Relaxed structures from a DFT study of a Si vacancy near the interface of SiO2 on Si(111)

They can include metastable forms and reference structures, such as a clean host or a free molecule. Learned potentials proposed many of the starting structures, and made any amorphous part.

A periodic cell (H6O85Si181, charge -2), relaxed in r2SCAN:
272
Lattice="11.5491 0 0 0 13.3358 0 -0.2515 0.7446 30.4363" pbc="T T T"
Si 9.545 3.666 0.569
Si 7.612 0.234 0.651
Si 11.433 0.316 0.691
Si 1.835 10.31 0.739
Si 9.586 10.297 0.692
Si 5.598 10.377 0.712
Si 3.774 0.431 0.783
Si 1.946 3.499 0.751
Si 5.665 3.64 0.81
Si 0.026 6.989 0.8
Si 3.752 6.975 0.762
Si 7.61 6.899 0.861
Si 7.641 2.503 1.385
Si 11.454 2.54 1.449
Si 7.585 9.21 1.372
Si 1.847 12.559 1.428
Si 1.886 5.771 1.514
Si 9.608 5.857 1.501
Si 3.742 9.196 1.543
Si 9.536 12.506 1.478
Si 5.668 12.57 1.52
Si 5.657 5.851 1.596
Si 11.48 9.228 1.605
Si 3.813 2.544 1.756
Si 7.646 2.517 3.782
Si 11.469 2.508 3.833
Si 7.618 9.206 3.781
Si 1.822 12.543 3.804
Si 9.564 12.518 3.828
Si 1.855 5.846 3.885
Si 5.683 5.861 3.931
Si 9.596 5.871 3.866
Si 3.763 9.202 3.893
Si 5.687 12.536 3.879
Si 3.781 2.538 4.047
Si 11.471 9.336 3.983
Si 9.532 1.391 4.613
Si 7.649 4.739 4.604
Si 5.705 8.096 4.642
Si 9.553 8.123 4.638
Si 7.628 11.412 4.625
Si 1.84 1.388 4.674
Si 5.74 1.417 4.674
Si 11.484 4.717 4.653
Si 3.766 4.768 4.737
Si 1.819 8.104 4.66
Si 3.741 11.435 4.65
Si 11.474 11.603 4.865
Si 9.707 1.083 6.95
Si 1.68 1.106 7.013
Si 5.735 1.403 7.02
Si 7.71 4.672 6.965
Si 11.488 4.679 7.003
Si 5.704 8.016 7
Si 1.786 8.214 7.015
Si 9.58 8.2 7.012
Si 7.622 11.349 6.996
Si 3.759 11.385 7.02
Si 3.713 4.707 7.062
Si 11.459 12.468 7.368
Si 7.645 0.244 7.74
Si 3.779 0.288 7.747
Si 1.806 3.431 7.74
Si 9.615 3.413 7.705
Si 5.726 3.643 7.748
Si 11.468 6.957 7.745
Si 7.684 6.942 7.755
Si 3.709 6.982 7.768
Si 5.69 10.242 7.761
Si 1.677 10.543 7.768
Si 9.697 10.517 7.762
Si 11.45 13.361 9.884
Si 1.827 3.516 10.088
Si 9.579 3.518 10.055
Si 5.732 3.564 10.094
Si -0.064 6.915 10.105
Si 3.772 6.896 10.111
Si 7.632 6.891 10.121
Si 1.845 10.228 10.095
Si 5.703 10.228 10.12
Si 9.535 10.247 10.109
Si 7.647 13.533 10.1
Si 3.767 13.559 10.123
Si -0.088 2.295 10.755
Si 9.574 5.761 10.848
Si 7.652 2.422 10.858
Si 3.794 2.472 10.861
Si 1.848 5.754 10.875
Si 5.692 5.772 10.892
Si 3.761 9.117 10.87
Si 7.637 9.121 10.905
Si 11.456 9.13 10.921
Si 1.818 12.427 10.886
Si 5.708 12.453 10.909
Si 9.551 12.44 10.956
Si -0.083 2.397 13.131
Si 7.667 2.423 13.211
Si 3.817 2.501 13.212
Si 1.869 5.766 13.242
Si 9.583 5.782 13.201
Si 3.761 9.114 13.21
Si 1.835 12.41 13.223
Si 5.687 5.763 13.256
Si -0.1 9.099 13.302
Si 7.638 9.127 13.269
Si 5.707 12.445 13.281
Si 9.499 12.447 13.324
Si 1.884 1.332 13.831
Si 7.662 4.656 13.922
Si 5.693 8.008 13.949
Si 5.718 1.365 14.002
Si -0.06 4.624 13.966
Si 1.861 7.989 14.034
Si 3.767 11.319 14.017
Si 9.577 1.344 14.095
Si 9.514 7.969 14.111
Si 11.429 11.338 14.06
Si 3.765 4.689 14.16
Si 7.589 11.316 14.184
Si 1.925 1.317 16.116
Si 7.69 4.629 16.242
Si 5.716 1.381 16.349
Si -0.028 4.66 16.329
Si 5.69 8.012 16.268
Si 1.881 7.999 16.395
Si 3.741 11.308 16.365
Si 11.376 11.331 16.421
Si 9.607 1.375 16.492
Si 9.475 7.914 16.515
Si 3.768 4.703 16.614
Si 7.544 11.299 16.612
Si 3.797 13.552 17.02
Si 1.808 3.423 17.138
Si -0.043 6.879 17.146
Si 1.766 10.24 17.09
Si 0.069 13.591 17.066
Si 5.794 3.61 17.15
Si 9.612 3.641 17.227
Si 7.448 6.761 17.157
Si 7.609 13.616 17.164
Si 3.85 7.018 17.309
Si 5.553 10.125 17.285
Si 9.492 10.135 17.307
H 3.751 13.589 18.5
O 1.511 2.984 18.728
O 6.916 6.443 18.721
O 1.657 10.275 18.73
O 0.541 13.767 18.656
O 7.432 0.523 18.797
O 6.122 3.848 18.769
O 9.73 3.874 18.876
O 4.131 7.406 18.925
O 5.233 9.822 18.907
O 9.559 9.932 18.966
Si 1.196 1.619 19.541
Si 0.149 6.787 19.478
Si 6.553 5.145 19.648
H 1.18 5.806 19.892
Si 4.527 8.695 19.863
O 10.23 6.253 20.032
O 0.584 8.25 20.099
Si 1.603 9.522 20.146
O 7.97 11.662 20.094
Si 9.512 4.795 20.201
Si 8.033 13.271 20.155
O 2.547 1.094 20.263
Si 8.899 10.37 20.371
O 9.551 13.767 20.354
O 7.918 4.863 20.471
O 3.126 9.148 20.541
O 0.139 1.893 20.731
O 5.306 5.361 20.678
O 7.978 9.229 21.048
O 5.52 8.476 21.155
O 1.099 10.607 21.227
Si 10.65 0.877 21.441
O 7.211 13.797 21.411
O 4.779 1.409 21.54
O 10.14 4.144 21.526
O 10.034 10.72 21.451
Si 3.179 1.474 21.689
O -0.134 12.885 21.948
Si 6.706 9.159 22.048
Si -0.123 11.271 22.026
O 2.723 2.971 22.127
Si 5.188 5.514 22.283
Si 6.039 0.887 22.393
O 1.397 6.869 22.621
O 6.317 10.635 22.6
O 10.021 1.763 22.655
O 6.636 6.1 22.677
O 3.943 6.45 22.771
O 2.667 13.782 22.843
Si 10.432 3.33 22.873
H 0.623 7.289 22.999
O 5.113 4.11 23.086
O 0.426 3.412 23.254
O 5.574 12.989 23.299
O 6.611 2.017 23.38
Si 1.994 3.391 23.519
O 7.104 8.414 23.453
Si 2.558 6.358 23.633
O 0.006 10.824 23.562
Si 6.05 11.576 23.884
Si 7.028 6.898 24.011
O 9.691 4.004 24.128
O 2.437 4.817 24.068
Si 5.994 3.28 24.153
Si 2.289 0.71 24.405
O 8.436 6.335 24.61
O 2.369 2.301 24.654
O 0.767 13.606 24.666
O 7.224 4.074 24.804
O 4.833 11.049 24.8
O 2.31 10.887 24.939
O 7.343 11.773 24.854
H 9.879 13.088 24.866
Si 0.73 10.584 24.974
Si 8.649 4.773 25.064
O 5.81 6.633 25.066
O 2.391 7.141 25.05
O 0.606 9.021 25.314
O 5.03 2.85 25.372
O 3.325 13.25 25.354
Si 3.559 11.662 25.587
Si 11.123 13.075 25.631
Si 1.501 7.952 26.133
O 0.03 11.564 26.053
Si 7.547 12.024 26.45
O 9.096 4.693 26.612
Si 5.76 6.28 26.657
O 7.525 13.597 26.812
O 10.961 0.664 26.93
Si 5.08 3.266 26.938
O 8.951 11.355 26.906
O 5.807 4.713 27.029
O 0.385 7.165 27.029
O 7.089 7.014 27.163
O 2.522 8.63 27.189
O 3.769 11.444 27.176
O 4.4 6.824 27.302
O 6.368 11.313 27.263
O 3.615 3.355 27.581
O 5.895 2.135 27.738
O 8.457 2.469 27.804
O 10.922 3.181 27.782
O 10.636 9.415 27.755
O 1.56 1.809 27.922
Si 9.415 3.752 27.901
Si 7.298 1.381 27.964
Si -0.039 1.691 28.042
Si 3.799 8.115 28.05
O 4.94 9.252 28.035
Si 5.034 10.863 28.019
O 9.502 7.09 28.138
Si 10.932 7.848 28.122
Si 9.318 10.306 28.086
O 8.075 9.265 28.202
Si 7.993 7.654 28.308
Si 2.679 2.677 28.706
O 9.23 4.484 29.331
O 7.324 0.739 29.437
O 11.061 1.111 29.474
O 3.391 7.727 29.544
O 9.485 11.103 29.471
O 5.07 11.389 29.529
O 3.52 1.623 29.611
O 1.973 3.86 29.579
O 0.019 7.762 29.591
O 7.274 7.276 29.682
H 1.571 10.956 29.683
H 5.245 4.422 29.763

A periodic cell (H6O85Si181, charge -2), relaxed in r2SCAN:
272
Lattice="11.5491 0 0 0 13.3358 0 -0.2515 0.7446 30.4363" pbc="T T T"
Si 9.465 3.592 0.574
Si 7.566 0.183 0.662
Si 11.393 0.255 0.698
Si 11.538 6.862 0.742
Si 1.813 10.244 0.713
Si 9.548 10.235 0.686
Si 5.574 10.317 0.703
Si 3.735 0.364 0.824
Si 1.897 3.422 0.798
Si 3.708 6.899 0.757
Si 5.526 3.523 0.942
Si 7.558 6.809 0.865
Si 7.558 2.44 1.413
Si 11.387 2.479 1.449
Si 7.548 9.132 1.36
Si 1.805 12.489 1.43
Si 1.852 5.69 1.525
Si 9.561 5.775 1.495
Si 3.717 9.129 1.522
Si 11.455 9.102 1.485
Si 9.496 12.449 1.489
Si 5.636 12.502 1.531
Si 5.595 5.77 1.619
Si 3.667 2.411 1.936
Si 7.54 2.447 3.801
Si 11.409 2.439 3.832
Si 7.581 9.129 3.769
Si 11.447 9.105 3.837
Si 1.804 12.476 3.805
Si 9.524 12.466 3.843
Si 1.828 5.734 3.889
Si 9.547 5.769 3.857
Si 3.744 9.14 3.875
Si 5.659 12.481 3.885
Si 5.609 5.769 3.955
Si 3.58 2.351 4.265
Si 9.465 1.373 4.598
Si 7.592 4.675 4.611
Si 1.826 7.988 4.619
Si 5.67 8.021 4.645
Si 9.509 8.016 4.595
Si 7.598 11.346 4.611
Si 11.46 11.332 4.596
Si 5.655 1.342 4.733
Si 11.442 4.648 4.675
Si 3.727 11.372 4.654
Si 3.7 4.637 4.791
Si 1.554 1.191 4.957
Si 9.723 1.396 6.935
Si 0.062 11.608 6.93
Si -0.056 4.701 7.03
Si 7.61 4.719 6.972
Si 5.696 8.023 7.002
Si 1.869 8.051 6.974
Si 9.584 8.115 6.966
Si 3.83 11.447 7.02
Si 7.674 11.378 6.975
Si 5.754 1.313 7.071
Si 3.635 4.569 7.116
Si 0.49 0.757 7.327
Si 7.766 0.28 7.738
Si 3.683 0.361 7.725
Si 9.534 3.613 7.724
Si -0.061 6.949 7.739
Si 1.882 10.303 7.707
Si 5.729 10.27 7.75
Si 9.676 10.383 7.717
Si 1.679 3.291 7.791
Si 5.692 3.577 7.751
Si 3.755 6.867 7.77
Si 7.655 6.96 7.751
Si 0.103 0.378 9.868
Si 3.878 0.279 10.073
Si 7.727 0.268 10.086
Si 1.876 3.628 10.104
Si 5.758 3.615 10.096
Si 9.595 3.619 10.079
Si -0.022 6.967 10.101
Si 3.812 6.962 10.112
Si 7.668 6.968 10.119
Si 1.88 10.298 10.066
Si 5.756 10.303 10.107
Si 9.628 10.33 10.084
Si 3.809 9.195 10.848
Si 1.916 12.53 10.821
Si 9.703 12.576 10.818
Si -0.036 2.507 10.871
Si 3.825 2.522 10.857
Si 7.688 2.491 10.863
Si 1.9 5.84 10.897
Si 5.731 5.834 10.889
Si 9.604 5.849 10.863
Si -0.033 9.183 10.91
Si 7.699 9.212 10.878
Si 5.79 12.521 10.907
Si -0.041 2.503 13.211
Si 7.707 2.484 13.213
Si 3.859 2.561 13.206
Si 9.626 5.856 13.213
Si 3.808 9.185 13.192
Si 7.695 9.203 13.245
Si 1.887 12.478 13.176
Si 9.601 12.534 13.234
Si 1.917 5.843 13.258
Si 5.732 5.825 13.251
Si -0.05 9.165 13.292
Si 5.778 12.509 13.27
Si 1.93 1.394 13.83
Si 7.706 4.719 13.92
Si 5.745 8.078 13.921
Si 5.76 1.425 14.001
Si -0.013 4.722 14.008
Si 1.911 8.065 14.035
Si -0.058 11.407 14.035
Si 3.823 11.392 13.994
Si 9.618 1.407 14.095
Si 9.56 8.042 14.106
Si 7.676 11.398 14.134
Si 3.81 4.748 14.16
Si 1.965 1.366 16.116
Si 7.731 4.683 16.238
Si 5.73 8.066 16.241
Si 5.756 1.434 16.346
Si 3.78 11.367 16.35
Si 0.015 4.732 16.36
Si 1.919 8.066 16.393
Si -0.135 11.386 16.401
Si 9.64 1.425 16.494
Si 9.51 7.975 16.508
Si 3.809 4.752 16.612
Si 7.601 11.357 16.574
Si 3.839 13.606 17.022
Si 1.849 3.472 17.146
Si 5.838 3.662 17.145
Si 7.481 6.816 17.146
Si 1.804 10.303 17.087
Si 0.102 13.641 17.055
Si 9.651 3.697 17.23
Si -0.006 6.952 17.154
Si 7.645 13.662 17.163
Si 3.887 7.07 17.286
Si 5.6 10.178 17.254
Si 9.528 10.19 17.297
H 3.796 13.636 18.503
O 0.563 0.471 18.649
O 1.555 3.015 18.733
O 6.938 6.499 18.708
O 1.674 10.345 18.727
O 7.451 0.538 18.797
O 6.18 3.894 18.762
O 9.761 3.923 18.88
O 4.169 7.459 18.899
O 5.295 9.867 18.881
O 9.575 9.975 18.956
Si 1.219 1.652 19.541
Si 0.201 6.846 19.479
Si 6.59 5.199 19.639
Si 4.576 8.743 19.834
H 1.242 5.863 19.864
O 10.292 6.297 20.044
O 0.64 8.304 20.111
Si 1.65 9.585 20.141
O 7.985 11.686 20.116
Si 9.552 4.847 20.204
Si 8.048 13.295 20.161
O 2.556 1.107 20.273
Si 8.925 10.397 20.371
O 9.565 13.797 20.356
O 7.958 4.941 20.465
O 3.181 9.218 20.511
O 0.153 1.931 20.723
O 5.333 5.393 20.663
O 5.562 8.489 21.124
O 8.022 9.249 21.063
O 1.151 10.657 21.239
Si 10.67 0.911 21.436
O 10.079 10.747 21.428
O 7.222 13.832 21.412
O 10.16 4.183 21.531
O 4.782 1.414 21.555
Si 3.182 1.476 21.704
O -0.111 12.921 21.942
Si 6.734 9.162 22.042
Si -0.09 11.307 22.021
O 2.719 2.968 22.151
Si 5.199 5.519 22.27
Si 6.045 0.891 22.401
O 1.391 6.785 22.586
O 6.318 10.63 22.59
O 10.044 1.794 22.652
O 6.645 6.098 22.681
O 3.946 6.447 22.756
Si 10.442 3.363 22.878
H 0.602 7.192 22.947
O 2.67 13.779 22.852
O 5.124 4.106 23.058
O 0.431 3.465 23.28
O 5.588 12.981 23.293
O 6.603 2.011 23.407
Si 1.998 3.395 23.545
O 7.106 8.41 23.453
Si 2.562 6.34 23.618
O 0.011 10.853 23.556
Si 6.045 11.563 23.877
Si 7.019 6.896 24.019
O 9.674 4.017 24.125
O 2.482 4.807 24.099
Si 5.978 3.285 24.154
Si 2.277 0.7 24.412
O 8.418 6.335 24.644
O 2.345 2.289 24.672
O 0.756 13.588 24.662
O 7.204 4.075 24.815
O 4.816 11.044 24.782
O 7.336 11.734 24.853
H 9.862 13.086 24.879
O 2.36 7.162 25.01
Si 0.713 10.584 24.974
O 2.297 10.867 24.95
Si 8.632 4.766 25.077
O 5.783 6.616 25.054
O 0.562 9.024 25.306
O 4.994 2.873 25.365
O 3.311 13.237 25.362
Si 3.549 11.648 25.585
Si 11.113 13.069 25.634
Si 1.449 7.933 26.104
O 0.012 11.557 26.059
Si 7.529 11.947 26.454
O 9.08 4.649 26.623
Si 5.713 6.266 26.645
O 7.491 13.512 26.842
O 10.964 0.664 26.929
Si 5.064 3.251 26.942
O 8.931 11.268 26.9
O 5.78 4.705 27.045
O 0.317 7.115 26.952
O 7.021 7.031 27.159
O 2.446 8.583 27.203
O 6.351 11.204 27.241
O 3.761 11.421 27.172
O 4.335 6.795 27.263
O 3.61 3.31 27.614
O 5.899 2.111 27.707
O 8.468 2.389 27.763
O 10.912 3.159 27.833
O 10.614 9.348 27.808
Si 9.388 3.698 27.906
Si 7.284 1.332 27.959
O 1.552 1.777 27.978
Si 3.731 8.062 28.048
Si 5.01 10.81 28.017
Si -0.049 1.664 28.07
O 9.443 7.029 28.103
Si 10.887 7.758 28.09
O 4.866 9.205 28.059
Si 9.294 10.252 28.11
Si 7.945 7.606 28.321
O 8.052 9.218 28.274
Si 2.684 2.639 28.752
O 9.14 4.41 29.337
O 7.295 0.723 29.446
O 11.029 1.049 29.48
O 0.001 7.563 29.537
O 3.342 7.639 29.539
O 9.446 11.099 29.467
O 5.074 11.357 29.519
O 1.989 3.817 29.634
O 3.526 1.593 29.664
O 7.228 7.187 29.685
H 1.587 10.928 29.654
H 5.008 4.249 29.908

A periodic cell (H6O85Si181, charge -1, net moment 1 μB), relaxed in r2SCAN:
272
Lattice="11.5491 0 0 0 13.3358 0 -0.2515 0.7446 30.4363" pbc="T T T"
Si 7.577 0.191 0.635
Si 9.526 3.609 0.574
Si 11.416 0.276 0.694
Si 0.017 6.897 0.739
Si 9.566 10.247 0.654
Si 1.831 10.28 0.739
Si 5.585 10.329 0.694
Si 3.751 0.387 0.798
Si 1.936 3.444 0.762
Si 7.599 6.837 0.846
Si 3.741 6.923 0.751
Si 5.643 3.571 0.859
Si 7.569 9.154 1.34
Si 7.632 2.442 1.411
Si 9.506 12.457 1.433
Si 11.442 2.493 1.465
Si 1.88 5.715 1.504
Si 9.597 5.796 1.488
Si 3.732 9.147 1.529
Si 11.467 9.137 1.496
Si 1.819 12.525 1.464
Si 5.643 12.518 1.513
Si 5.647 5.798 1.593
Si 3.779 2.483 1.806
Si 7.59 9.143 3.747
Si 7.639 2.438 3.81
Si 9.582 5.784 3.846
Si 1.796 12.511 3.847
Si 9.501 12.457 3.77
Si 11.462 2.454 3.852
Si 1.856 5.772 3.873
Si 5.679 5.795 3.928
Si 3.75 9.149 3.877
Si 11.446 9.149 3.851
Si 5.651 12.491 3.868
Si 3.73 2.457 4.106
Si 9.55 1.305 4.63
Si 7.646 4.664 4.612
Si 1.817 8.027 4.627
Si 5.689 8.039 4.633
Si 9.512 8.029 4.592
Si 3.715 11.384 4.645
Si 7.582 11.351 4.595
Si 11.409 11.392 4.621
Si 5.717 1.361 4.689
Si 3.765 4.708 4.744
Si 11.481 4.668 4.662
Si 1.77 1.333 4.819
Si 9.791 0.963 6.97
Si 5.743 1.374 7.028
Si 7.74 4.586 6.971
Si -0.034 4.659 7.012
Si 5.711 8.014 6.99
Si 9.539 8.051 6.962
Si 1.776 8.154 6.98
Si 7.542 11.338 6.963
Si 3.702 11.404 7.007
Si 11.211 11.745 6.953
Si 3.78 4.754 7.067
Si 1.669 1.273 7.23
Si 9.686 3.342 7.733
Si 9.508 10.301 7.739
Si 1.651 10.47 7.732
Si 7.683 0.213 7.751
Si 3.765 0.296 7.794
Si 1.894 3.554 7.797
Si 5.75 3.612 7.765
Si 7.659 6.864 7.76
Si 11.463 6.925 7.752
Si 3.734 7.006 7.773
Si 5.635 10.242 7.767
Si 0.021 0.313 9.911
Si 1.88 3.618 10.141
Si 5.763 3.606 10.11
Si 9.611 3.562 10.079
Si 7.652 6.936 10.125
Si -0.048 6.95 10.112
Si 3.791 6.963 10.118
Si 1.812 10.306 10.084
Si 5.708 10.278 10.123
Si 9.562 10.308 10.107
Si 7.686 13.57 10.104
Si 3.819 0.269 10.157
Si -0.033 2.456 10.881
Si 3.828 2.525 10.889
Si 7.684 2.462 10.868
Si 1.881 5.838 10.913
Si 5.71 5.824 10.898
Si 9.588 5.808 10.856
Si -0.087 9.167 10.923
Si 3.752 9.192 10.857
Si 7.651 9.18 10.896
Si 1.844 12.517 10.875
Si 5.753 12.494 10.928
Si 9.653 12.545 10.876
Si -0.048 2.49 13.223
Si 3.845 2.55 13.235
Si 7.692 2.466 13.22
Si 9.604 5.828 13.21
Si 3.765 9.176 13.203
Si 1.853 12.464 13.221
Si 1.894 5.832 13.275
Si 5.706 5.811 13.261
Si -0.088 9.149 13.305
Si 7.654 9.179 13.261
Si 5.736 12.49 13.294
Si 9.546 12.506 13.274
Si 1.914 1.382 13.854
Si 7.682 4.701 13.922
Si 5.703 8.063 13.931
Si 5.745 1.409 14.016
Si -0.034 4.707 14.021
Si 1.875 8.052 14.049
Si 3.787 11.375 14.024
Si 9.602 1.392 14.102
Si 9.525 8.016 14.107
Si -0.099 11.389 14.057
Si 3.788 4.739 14.178
Si 7.632 11.372 14.165
Si 1.95 1.356 16.138
Si 7.711 4.668 16.24
Si 5.701 8.056 16.251
Si 5.738 1.42 16.36
Si -0.004 4.724 16.372
Si 1.894 8.052 16.406
Si 3.757 11.354 16.374
Si 11.39 11.373 16.419
Si 9.623 1.416 16.5
Si 9.488 7.956 16.509
Si 3.788 4.742 16.628
Si 7.57 11.342 16.598
Si 3.822 13.594 17.04
Si 7.459 6.803 17.143
Si 1.78 10.29 17.102
Si 0.083 13.631 17.068
Si 1.827 3.463 17.16
Si 5.819 3.65 17.152
Si 9.631 3.687 17.237
Si -0.03 6.942 17.167
Si 7.629 13.653 17.172
Si 3.864 7.059 17.301
Si 5.576 10.165 17.274
Si 9.506 10.171 17.302
H 3.788 13.628 18.52
O 0.543 0.465 18.659
O 1.529 3.011 18.744
O 6.925 6.487 18.703
O 1.657 10.328 18.739
O 7.443 0.541 18.802
O 6.165 3.884 18.763
O 9.742 3.914 18.884
O 4.148 7.447 18.911
O 5.27 9.853 18.895
O 9.562 9.943 18.955
Si 0.18 6.837 19.495
Si 1.2 1.645 19.554
Si 6.576 5.19 19.64
H 1.223 5.854 19.872
Si 4.554 8.729 19.852
O 10.27 6.286 20.051
O 0.616 8.295 20.123
O 7.985 11.674 20.086
Si 9.534 4.836 20.212
Si 1.63 9.572 20.157
Si 8.039 13.282 20.163
O 2.542 1.101 20.274
Si 8.915 10.384 20.368
O 9.551 13.792 20.369
O 7.94 4.93 20.468
O 3.159 9.199 20.527
O 0.137 1.923 20.736
O 5.319 5.394 20.657
O 5.546 8.482 21.136
O 8.004 9.245 21.062
O 1.137 10.651 21.247
O 10.066 10.741 21.425
O 7.202 13.79 21.415
Si 10.654 0.904 21.451
O 4.771 1.403 21.548
O 10.142 4.171 21.537
Si 3.172 1.471 21.704
Si 6.72 9.163 22.046
Si -0.106 11.299 22.028
O -0.127 12.913 21.955
O 2.717 2.965 22.148
Si 5.195 5.522 22.265
Si 6.032 0.88 22.398
O 1.387 6.794 22.597
O 6.306 10.634 22.587
O 10.033 1.789 22.668
O 6.64 6.104 22.674
O 3.943 6.449 22.751
Si 10.437 3.358 22.885
O 2.657 13.777 22.854
O 5.123 4.107 23.047
H 0.596 7.191 22.965
O 0.429 3.461 23.272
O 5.566 12.985 23.305
O 6.605 2.009 23.385
Si 1.995 3.394 23.541
O 7.099 8.416 23.457
Si 2.563 6.34 23.618
O -0.006 10.841 23.562
Si 6.036 11.565 23.876
Si 7.016 6.899 24.014
Si 5.982 3.282 24.135
O 9.683 4.019 24.137
O 2.48 4.806 24.095
Si 2.271 0.701 24.414
O 8.414 6.335 24.638
O 2.341 2.291 24.672
O 0.751 13.591 24.674
O 7.206 4.07 24.803
O 4.818 11.039 24.793
O 7.332 11.743 24.845
O 2.296 10.871 24.942
H 9.86 13.069 24.873
O 2.385 7.158 25.014
Si 0.714 10.577 24.972
Si 8.628 4.768 25.074
O 5.782 6.62 25.052
O 4.995 2.865 25.344
O 0.577 9.015 25.305
O 3.308 13.239 25.362
Si 3.545 11.65 25.582
Si 11.107 13.056 25.634
Si 1.475 7.934 26.103
O 0.017 11.547 26.062
Si 7.539 11.97 26.44
O 9.066 4.655 26.626
Si 5.723 6.26 26.639
O 7.527 13.539 26.82
Si 5.064 3.247 26.916
O 8.939 11.281 26.878
O 10.941 13.975 26.939
O 5.784 4.697 27.028
O 0.352 7.116 26.963
O 7.041 7.007 27.155
O 2.473 8.595 27.197
O 3.759 11.424 27.171
O 4.356 6.794 27.28
O 6.362 11.255 27.256
O 3.613 3.315 27.595
O 5.892 2.105 27.685
O 8.459 2.414 27.815
O 10.914 3.155 27.795
O 10.629 9.355 27.776
Si 7.283 1.341 27.946
O 1.552 1.776 27.924
Si 9.399 3.71 27.903
Si -0.048 1.664 28.043
Si 3.76 8.079 28.037
O 4.902 9.216 28.033
Si 5.018 10.825 28.005
O 9.472 7.033 28.093
Si 10.91 7.771 28.078
Si 9.307 10.255 28.073
O 8.065 9.219 28.231
Si 7.971 7.608 28.295
Si 2.673 2.634 28.711
O 9.209 4.429 29.344
O 9.465 11.088 29.44
O 7.266 14.05 29.429
O 11.067 1.082 29.482
O 0.014 7.611 29.538
O 3.373 7.68 29.538
O 5.06 11.353 29.518
O 3.498 1.578 29.631
O 1.971 3.812 29.596
O 7.271 7.203 29.675
H 1.597 10.993 29.681
H 5.213 4.314 29.813
